DFT results

When a surface Zr atom (bonded to 6 O, and to C of the adsorbate; 1.4 Å below the adsorbate-free surface's top heavy atom) beside intact adsorbed Ru(EtCp)2 on bare monoclinic ZrO2(-111) (coverage 0.75 per nm²) is calculated with HSE06 ΔSCF on r²SCAN+rVV10 geometries (remark: its lab check passed, but had no case like this; less sure for a transition metal in a compound), the Zr 3d5/2 BE shift from the substrate signal is 0.05 eV.